DFT results

1. monoclinic Al2Ga2NAsP2 in Pm, monoclinic: DFT-PBEsol (remark: doubtful: it includes the strain energy of another functional's geometry) energy of mixing ΔE_mix (reference states: Ga2Al2NP3 and Ga2Al2NAs3, both in space group Pm) 11.73 meV/atom